First-principles data

With r²SCAN+U, we obtain for Ag₃CoF₆ (P2₁/c) a rigidity modulus of 9 GPa and a Young's modulus E of 25 GPa.